## orthorhombic O3 Sr1 Zr1 (Amm2, no. 38)
SevenNet-l3i5 (machine-learned potential) results
lowest optical phonon at the zone centre (negative if imaginary): -27.66 cm⁻¹

## orthorhombic In1 Pb2 Se5 Y1 (Cmc2$_{1}$, no. 36)
MACE-MPA-0 (machine-learned potential) results
bulk modulus: 17 GPa

## In4PO4Cl (C2/m)
LDA results
formation energy: -1.19 eV/atom

## Ni1 Te1, nanosheet, +1.2% biaxial strain in its plane
LDA results
work function: 4.54 eV